Computed values

Formula & Space group & Case & Functional & Remark & Result \\
\hline
platinum dialuminide & Fm$\bar{3}$m & Cl bound to the Pt vacancy, chlorine with 8 Al in its first coordination shell & r²SCAN & not checked against measurements; the lowest interstitial has a host atom off its site, which may take a high barrier to reach; in the undisturbed crystal it would dissolve less, bind to vacancies much more strongly and perhaps move faster & binding energy E$_{b}$ between the vacancy and the Cl interstitial (zero-point vibrations omitted, positive if binding is favourable) 2.20 eV; ZPE-corrected binding energy of interstitial chlorine to the vacancy (positive for attraction) 2.20 eV \\
niobium(IV) carbide & Fm$\bar{3}$m & Cl bound to the Nb vacancy, Cl surrounded by 5 Nb and 9 C, with matrix C pushed off the regular sites & PBEsol on rescaled r2SCAN geometries & not checked against measurements; the small cell strains the interstitial, raising its energy & binding energy E$_{b}$ between the vacancy and the Cl interstitial (zero-point vibrations omitted, positive if binding is favourable) 5.51 eV; zero-point-corrected vacancy binding energy E$_{bind}$ of interstitial Cl (ZPE from r2SCAN, positive when binding is favorable) 5.51 eV \\